Calculated properties

Calculations on Cr interstitial in hydrogenated amorphous silicon nitride (a-SiN:H, 20 at.% H) (q = 0 e, averaged over the simulation cells) with r²SCAN (remark: not checked against measurements; the glass is a bond-switching model; a lower path may be missing; the guest binds to a flaw of the glass in some cells) yield an effective migration barrier over 10 Å, measured from the lowest site of 2.66 eV.